Computed values

zinc-blende SiGe (space group F4̄3m, No. 216), vacancy on the germanium sublattice neighboring boron replacing germanium, ordered-alloy cell, spin magnetization 0 μB with defect charge -1 and 1 μB with defect charge -2, defect charge -1 taken in a metastable atomic arrangement; DD-r2SCAN (remark: the same atoms are lower as another defect; the spin is unsure; the pair isn't bound at some charges); (-/2-) CTL above the VBM: 0.59 eV; (-/2-) CTL below the CBM: 0.51 eV
germanium interstitial in amorphous Ru₃₇Ta₃₇N₂₆, starting positions at the largest voids, after relaxation, mean over sites; r2SCAN (remark: this method missed its lab check; a learned potential made the glass; other atoms move most in some hops; single hops understate the barrier to diffusion); min Em (single hop): 1.09 eV; E_sol at the saddle point of the easiest hop, referenced to bulk Ge: 2.24 eV
bare monoclinic HfO2(-111), ordered monolayer of the carboxylic acid C7H5F9O2 (R-COOH → RCOO* + H*, R = 1H,1H,2H,2H-perfluorohexyl, H* on a surface anion), 2.29 molecules per nm², 1 per cell; rev-vdW-DF2 (remark: not checked against measurements); monolayer formation energy per molecule from the uncoated substrate and the vapor (negative values favorable): -2.96 eV; energy change per unit area on reaction of the gas with the uncoated surface (negative if energy is released): -6.8 eV/nm²
reaction Ir(MeCp)(cod)* + O* → Ir(cyclo[CCH2CH2CHCHCH2CH2CH])(MeCp)* + OH* on Ir(111) precovered with 7.4 O per nm², 1.61 nm² cell, cod: 1,5-cyclooctadiene; rev-vdW-DF2 (remark: this method missed its lab check on clean surfaces' barriers; it binds differently on the clean surface; the clean surface's cell may differ in width); ΔEa,app (covered − clean), with gas-phase reference states: 0.90 eV